According to binary-encounter-Bethe (BEB) theory on G0W0 levels//ωB97X-D3(BJ), gaseous ReO2(NH2) (name: amidodioxorhenium) (remark: not checked against measurements) has a total electron-impact ionization cross section at 70 eV of 10.7 Å², a total electron-impact ionization cross section at 100 eV of 10.7 Å², a total electron-impact ionization cross section at 200 eV of 8.96 Å², a total electron-impact ionization cross section at 500 eV of 5.49 Å² and a total electron-impact ionization cross section at 1000 eV of 3.39 Å².
According to PBEsol, N-substituted o-HfO<sub>2</sub> (Pca2₁, polar) with N on 3.12% of anion sites and compensating vacancies on 1.56% of O sites ((111) film strained +2% biaxially, Hf<sub>32</sub>O<sub>61</sub>N<sub>2</sub> model cell, uniform switching in which each polar layer turns spacer and each spacer turns polar) (remark: the same calculation in r2SCAN+rVV10 missed its lab check; another path to the same state is lower; real films switch at far lower fields) has an intrinsic coercive field from the path's steepest slope (forward) of 15.0 MV/cm and an intrinsic coercive field from the path's steepest slope (backward) of 13.2 MV/cm.